{"compound": "monoclinic HfO2", "system": "Hf-site Mg (Mg_Hf), charge -2, no free-carrier scattering, 1e20 defects/cm³, averaged over directions", "method": "r2SCAN + T-matrix and Boltzmann transport", "remark": "this method missed its lab check on dopants that give free carriers; the defect's scattering is probably a little low; the host's anharmonic force constants fit less well than usual", "lattice thermal conductivity at 300 K (with only the defect's force-constant change) [W/(m K)]": 10.0}
{"compound": "wurtzite AlN", "space_group": "P63mc", "system": "interstitial Cl, charge +1, no free-carrier scattering, 1e20 defects/cm³, averaged over directions", "method": "HSE06 (partly with r2SCAN force constants) + T-matrix and Boltzmann transport", "remark": "the same calculation in r2SCAN missed its lab check on dopants that give free carriers; the defect's scattering is probably a little low", "lattice thermal conductivity at 300 K (with only the defect's force-constant change, as if it had no mass) [W/(m K)]": 147}
{"compound": "4H-SiC", "system": "C-site Pt (Pt_C), 4H polytype, quasi-cubic (k) C site, neutral, 1e20 defects/cm³, averaged over directions", "method": "r2SCAN + T-matrix and Boltzmann transport", "remark": "this method missed its lab check", "lattice thermal conductivity at 300 K (with only the defect's mass change) [W/(m K)]": 131, "lattice thermal conductivity at 300 K (with only the defect's force-constant change) [W/(m K)]": 224}
{"compound": "zincblende BN", "system": "B-site Mg (Mg_B), charge +1, 2 unpaired electrons, no free-carrier scattering, 1e20 defects/cm³", "method": "r2SCAN + T-matrix and Boltzmann transport", "remark": "this method missed its lab check on dopants that give free carriers; leaves out scattering by the defect's spin or reorientation; rough, as its spin state depends on the k-points; sensitive to a small gap between the defect's levels", "lattice thermal conductivity at 300 K (with only the defect's mass change) [W/(m K)]": 575}
{"compound": "beta-Si3N4", "system": "Si-site Ca (Ca_Si), charge -2, no free-carrier scattering, 1e20 defects/cm³, averaged over directions", "method": "HSE06 (partly with r2SCAN force constants) + T-matrix and Boltzmann transport", "remark": "the same calculation in r2SCAN missed its lab check on dopants that give free carriers; the defect's scattering is probably a little low; this method makes the pure crystal's conductivity far too high", "lattice thermal conductivity at 300 K (free paths limited by boundaries to 20 nm) [W/(m K)]": 15.4, "lattice thermal conductivity at 300 K (free paths limited by boundaries to 100 nm) [W/(m K)]": 25.4, "lattice thermal conductivity at 300 K (free paths limited by boundaries to 1000 nm) [W/(m K)]": 36.3}
{"compound": "GaAs", "system": "Mg interstitial (Mg_i), charge +2, no free-carrier scattering, 1e20 defects/cm³", "method": "HSE06 (partly with r2SCAN force constants) + T-matrix and Boltzmann transport", "remark": "the same calculation in r2SCAN missed its lab check on dopants that give free carriers; the defect's scattering is probably a little low", "lattice thermal conductivity at 300 K (free paths limited by boundaries to 20 nm) [W/(m K)]": 5.53, "lattice thermal conductivity at 300 K (free paths limited by boundaries to 100 nm) [W/(m K)]": 11.3, "lattice thermal conductivity at 300 K (free paths limited by boundaries to 1000 nm) [W/(m K)]": 21.7}
{"compound": "cubic BAs", "system": "B-site Fe (Fe_B), charge +1, no free-carrier scattering", "method": "PBEsol (partly with r2SCAN force constants) + T-matrix and Boltzmann transport", "remark": "the same calculation in r2SCAN missed its lab check on dopants that give free carriers; from a small supercell, whose images affect the defect strongly", "lattice thermal conductivity at 300 K (1e17 defects/cm³) [W/(m K)]": 1230, "lattice thermal conductivity at 300 K (1e18 defects/cm³) [W/(m K)]": 1070, "lattice thermal conductivity at 300 K (1e19 defects/cm³) [W/(m K)]": 538, "lattice thermal conductivity at 300 K (1e20 defects/cm³) [W/(m K)]": 162, "lattice thermal conductivity at 300 K (1e21 defects/cm³) [W/(m K)]": 56.2}
{"compound": "GaP", "system": "P-site Si (Si_P), charge -1, no free-carrier scattering, 1e20 defects/cm³", "method": "HSE06 (partly with r2SCAN force constants) + T-matrix and Boltzmann transport", "remark": "the same calculation in r2SCAN missed its lab check on dopants that give free carriers; the defect's scattering is probably a little low", "lattice thermal conductivity at 300 K (with only the defect's force-constant change) [W/(m K)]": 96.8}
{"compound": "cubic diamond (C)", "system": "F on a lattice site (F_C), charge +1, no free-carrier scattering", "method": "HSE06 (partly with r2SCAN force constants) + T-matrix and Boltzmann transport", "remark": "the same calculation in r2SCAN missed its lab check on dopants that give free carriers; from a small supercell, whose images affect the defect strongly", "lattice thermal conductivity at 300 K (1e17 defects/cm³) [W/(m K)]": 2590, "lattice thermal conductivity at 300 K (1e18 defects/cm³) [W/(m K)]": 2430, "lattice thermal conductivity at 300 K (1e19 defects/cm³) [W/(m K)]": 1690, "lattice thermal conductivity at 300 K (1e20 defects/cm³) [W/(m K)]": 673}
{"compound": "MgO", "system": "Mg-site Zr (Zr_Mg), charge +2, no free-carrier scattering", "method": "r2SCAN + T-matrix and Boltzmann transport", "remark": "this method missed its lab check on dopants that give free carriers; the defect's scattering is probably a little low", "lattice thermal conductivity at 300 K (1e17 defects/cm³) [W/(m K)]": 53.8, "lattice thermal conductivity at 300 K (1e18 defects/cm³) [W/(m K)]": 53.5, "lattice thermal conductivity at 300 K (1e19 defects/cm³) [W/(m K)]": 51.2, "lattice thermal conductivity at 300 K (1e20 defects/cm³) [W/(m K)]": 39.4, "lattice thermal conductivity at 300 K (1e21 defects/cm³) [W/(m K)]": 19.1}
{"compound": "ZnO", "system": "Zn-site Mo (Mo_Zn), charge +4, no free-carrier scattering, averaged over directions", "method": "r2SCAN + T-matrix and Boltzmann transport", "remark": "this method missed its lab check on dopants that give free carriers; the defect's scattering is probably a little low; the change in the bonds probably reaches beyond the atoms calculated; rough, as a distortion around the defect is nearly unstable", "lattice thermal conductivity at 300 K (1e17 defects/cm³) [W/(m K)]": 47.8, "lattice thermal conductivity at 300 K (1e18 defects/cm³) [W/(m K)]": 45.6, "lattice thermal conductivity at 300 K (1e19 defects/cm³) [W/(m K)]": 35.5, "lattice thermal conductivity at 300 K (1e20 defects/cm³) [W/(m K)]": 17.5, "lattice thermal conductivity at 300 K (1e21 defects/cm³) [W/(m K)]": 5.75}
{"compound": "InAs", "system": "As-site Ge (Ge_As), charge -1, no free-carrier scattering, 1e20 defects/cm³", "method": "HSE06 (partly with r2SCAN force constants) + T-matrix and Boltzmann transport", "remark": "the same calculation in r2SCAN missed its lab check on dopants that give free carriers; the defect's scattering is probably a little low; the change in the bonds probably reaches beyond the atoms calculated", "lattice thermal conductivity at 300 K (free paths limited by boundaries to 20 nm) [W/(m K)]": 3.30, "lattice thermal conductivity at 300 K (free paths limited by boundaries to 100 nm) [W/(m K)]": 7.47, "lattice thermal conductivity at 300 K (free paths limited by boundaries to 1000 nm) [W/(m K)]": 16.0}
{"compound": "zincblende BP", "space_group": "F-43m", "system": "P-site Sn (Sn_P), charge -1, no free-carrier scattering", "method": "PBEsol (partly with r2SCAN force constants) + T-matrix and Boltzmann transport", "remark": "the same calculation in r2SCAN missed its lab check on dopants that give free carriers", "lattice thermal conductivity at 300 K (1e17 defects/cm³) [W/(m K)]": 488, "lattice thermal conductivity at 300 K (1e18 defects/cm³) [W/(m K)]": 445, "lattice thermal conductivity at 300 K (1e19 defects/cm³) [W/(m K)]": 322, "lattice thermal conductivity at 300 K (1e20 defects/cm³) [W/(m K)]": 150, "lattice thermal conductivity at 300 K (1e21 defects/cm³) [W/(m K)]": 46.8}
{"compound": "corundum (Al2O3)", "system": "O-site F (F_O), charge +1, no free-carrier scattering, 1e20 defects/cm³, averaged over directions", "method": "r2SCAN + T-matrix and Boltzmann transport", "remark": "this method missed its lab check on dopants that give free carriers", "lattice thermal conductivity at 300 K (with only the defect's mass change) [W/(m K)]": 39.4}
{"compound": "AlAs", "system": "H interstitial (H_i), charge +1, no free-carrier scattering, 1e20 defects/cm³", "method": "HSE06 (partly with r2SCAN force constants) + T-matrix and Boltzmann transport", "remark": "the same calculation in r2SCAN missed its lab check on dopants that give free carriers; the defect's scattering is probably a little low; rough, as an atom is too loosely held to be harmonic", "lattice thermal conductivity at 300 K (free paths limited by boundaries to 20 nm) [W/(m K)]": 7.24, "lattice thermal conductivity at 300 K (free paths limited by boundaries to 100 nm) [W/(m K)]": 15.1, "lattice thermal conductivity at 300 K (free paths limited by boundaries to 1000 nm) [W/(m K)]": 24.4}
{"compound": "cubic In2O3", "system": "O-site F (F_O), charge +1, no free-carrier scattering, 1e20 defects/cm³", "method": "PBEsol (partly with r2SCAN force constants) + T-matrix and Boltzmann transport", "remark": "the same calculation in r2SCAN missed its lab check on dopants that give free carriers; the change in the bonds probably reaches beyond the atoms calculated", "lattice thermal conductivity at 300 K (with only the defect's mass change) [W/(m K)]": 12.8}
{"compound": "GaInZnO4", "space_group": "R3m", "system": "In-site Be (Be_In), ordered model, charge -1, Be relaxed off the site, no free-carrier scattering, 1e20 defects/cm³, averaged over directions", "method": "PBEsol (partly with r2SCAN force constants) + T-matrix and Boltzmann transport", "remark": "the same calculation in r2SCAN missed its lab check on dopants that give free carriers; the real, disordered material conducts heat much less well", "lattice thermal conductivity at 300 K (with only the defect's mass change) [W/(m K)]": 21.5}
{"compound": "InN", "system": "In-site Al (Al_In), neutral, 1e20 defects/cm³", "method": "r2SCAN + T-matrix and Boltzmann transport", "remark": "this method missed its lab check", "lattice thermal conductivity at 300 K (perpendicular to c) [W/(m K)]": 63.4, "lattice thermal conductivity at 300 K (along c) [W/(m K)]": 67.8}
{"compound": "zinc-blende GaSb", "space_group": "F-43m", "system": "F on Sb's site, neutral, F relaxed off the site, like an interstitial beside a vacancy, 1e20 defects/cm³", "method": "PBEsol (partly with r2SCAN force constants) + T-matrix and Boltzmann transport", "remark": "the same calculation in r2SCAN missed its lab check; from a small supercell, whose images affect the defect strongly; the host's gap nearly or wholly closes in this functional; sensitive to a small gap between the defect's levels", "lattice thermal conductivity at 300 K (with only the defect's mass change) [W/(m K)]": 22.8, "lattice thermal conductivity at 300 K (with only the defect's force-constant change) [W/(m K)]": 9.35}
{"compound": "α-BeO", "system": "Be-site Si (Si_Be), charge +2, no free-carrier scattering, averaged over directions", "method": "r2SCAN + T-matrix and Boltzmann transport", "remark": "this method missed its lab check on dopants that give free carriers; the defect's scattering is probably a little low", "lattice thermal conductivity at 300 K (1e17 defects/cm³) [W/(m K)]": 353, "lattice thermal conductivity at 300 K (1e18 defects/cm³) [W/(m K)]": 349, "lattice thermal conductivity at 300 K (1e19 defects/cm³) [W/(m K)]": 316, "lattice thermal conductivity at 300 K (1e20 defects/cm³) [W/(m K)]": 191, "lattice thermal conductivity at 300 K (1e21 defects/cm³) [W/(m K)]": 78.1}
{"compound": "monoclinic ZrO2", "space_group": "P21/c", "system": "Al on Zr's site, charge -1, no free-carrier scattering, 1e20 defects/cm³, averaged over directions", "method": "r2SCAN + T-matrix and Boltzmann transport", "remark": "this method missed its lab check on dopants that give free carriers; the host's anharmonic force constants fit less well than usual", "lattice thermal conductivity at 300 K (with only the defect's mass change) [W/(m K)]": 10.4}
{"compound": "monoclinic Ga2O3", "system": "Ga-site W (W_Ga), octahedral Ga site, charge +3, no free-carrier scattering, 1e20 defects/cm³, averaged over directions", "method": "r2SCAN + T-matrix and Boltzmann transport", "remark": "this method missed its lab check on dopants that give free carriers; the change in the bonds probably reaches beyond the atoms calculated", "lattice thermal conductivity at 300 K (with only the defect's mass change) [W/(m K)]": 15.8}
{"compound": "Si", "system": "Be on a lattice site (Be_Si), charge -2, no free-carrier scattering, 1e20 defects/cm³", "method": "HSE06 (partly with r2SCAN force constants) + T-matrix and Boltzmann transport", "remark": "the same calculation in r2SCAN missed its lab check on dopants that give free carriers", "lattice thermal conductivity at 300 K (with only the defect's mass change) [W/(m K)]": 150, "lattice thermal conductivity at 300 K (with only the defect's force-constant change) [W/(m K)]": 142}
{"compound": "rutile SnO2", "system": "Sn-site Na (Na_Sn), charge -3, no free-carrier scattering, 1e20 defects/cm³", "method": "HSE06 (partly with r2SCAN force constants) + T-matrix and Boltzmann transport", "remark": "the same calculation in r2SCAN missed its lab check on dopants that give free carriers; the defect's scattering is probably a little low; the change in the bonds probably reaches beyond the atoms calculated", "lattice thermal conductivity at 300 K (perpendicular to c) [W/(m K)]": 29.9, "lattice thermal conductivity at 300 K (along c) [W/(m K)]": 40.4}
{"compound": "zincblende Ge0.5Si0.5", "space_group": "F-43m", "system": "Ge-site C (C_Ge), ordered model, neutral, 1e20 defects/cm³", "method": "r2SCAN + T-matrix and Boltzmann transport", "remark": "this method missed its lab check; the real, disordered material conducts heat much less well", "lattice thermal conductivity at 300 K (with only the defect's mass change) [W/(m K)]": 84.3, "lattice thermal conductivity at 300 K (with only the defect's force-constant change) [W/(m K)]": 90.2}
{"compound": "InP", "system": "P-site Sb (Sb_P), neutral", "method": "PBEsol (partly with r2SCAN force constants) + T-matrix and Boltzmann transport", "remark": "the same calculation in r2SCAN missed its lab check", "lattice thermal conductivity at 300 K (1e17 defects/cm³) [W/(m K)]": 50.8, "lattice thermal conductivity at 300 K (1e18 defects/cm³) [W/(m K)]": 48.6, "lattice thermal conductivity at 300 K (1e19 defects/cm³) [W/(m K)]": 38.7, "lattice thermal conductivity at 300 K (1e20 defects/cm³) [W/(m K)]": 23.4, "lattice thermal conductivity at 300 K (1e21 defects/cm³) [W/(m K)]": 11.6}
{"compound": "GaN", "system": "N-site Se (Se_N), charge +1, no free-carrier scattering, 1e20 defects/cm³, averaged over directions", "method": "r2SCAN + T-matrix and Boltzmann transport", "remark": "this method missed its lab check on dopants that give free carriers; the defect's scattering is probably a little low", "lattice thermal conductivity at 300 K (with only the defect's force-constant change) [W/(m K)]": 156}